Simulation summary

At the PET-OMAD-S (machine-learned potential) level, Cd4Zn2STe5 (P3m1, trigonal) shows a cell volume per atom of 30.6 Å^3/atom.
At the r²SCAN+D3(BJ) level, K2ScInO4 (P2/m, monoclinic) shows an electron effective mass m* of 0.39 m₀.
According to PBEsol+DMFT, FeSi2 (P4/mmm) has a largest lasting magnetic moment of any d shell in the paramagnetic regime of 0.192 μ_B, a largest unscreened (instantaneous) d-shell local moment of 1.573 μ_B and a mass enhancement m*/m of 1.344.
According to r2SCAN, Li3BrICl (Cc) (+1.5% biaxial strain in the (100) plane, other dimensions held) has a nearest-neighbor distance averaged over all atoms of 2.492 Å, a distance from lithium to the closest atom in its first coordination shell of 2.389 Å and a maximum first-shell Li–neighbour separation r_max of 2.795 Å.
According to LDA, AlSiTe (R-3m, rhombohedral) (remark: doubtful: it includes the strain energy of another functional's geometry) has a formation energy per atom of -0.21 eV atom⁻¹.
According to PBEsol, BaIrAs2 (R-3m, rhombohedral) has an electrical resistivity at 300 K of 31.7 μΩ·cm.
According to GW (G0W0 from PBE), GaAl2As3 (C222_1, orthorhombic) (on the lattice of GaAl2P3) has a calculated Eg^dir of 1.650 eV.
According to B1WC, TlPS2Se2 (C2, monoclinic) has a calculated band gap Eg of 1.83 eV.
According to PBEsol, TaIrGe (P-62m) (on the lattice of TaNiGe) (remark: doubtful) has an electrical resistivity at 300 K of 236.8 μΩ·cm.
According to optB86b-vdW, AgCu6In (P-6m2, hexagonal) has a formation energy per atom of 0.04 eV atom⁻¹.
At the r2SCAN level, Ca2Mg2SiGe5 (Pm, monoclinic) shows a cell volume per atom of 24.0 Å^3/atom.
According to PBEsol, CaBePH (P3m1, trigonal) has a low-frequency dielectric constant of 14.6.
At the PBEsol level, Ag4TiTe4 (I-42m) (-4.5% biaxial strain in the (110) plane) shows an energy relative to the unstrained structure of 30.15 meV/atom and an average in-plane normal stress (+ tensile, − compressive) of -4.025 GPa.
According to PBEsol, Al2S2Se (Imm2, orthorhombic) has a calculated Eg^dir of 1.070 eV.
According to r2SCAN, TiNbCr4 (F-43m, cubic) (remark: without LO-TO splitting) has a highest optical phonon frequency at Γ of 417 cm⁻¹.
At the r²SCAN-L level, TiRu2Pt2Al3 (P4mm, tetragonal) shows a density of states N(E) averaged over approximately EF ± 0.2 eV of 0.307 states/eV per atom.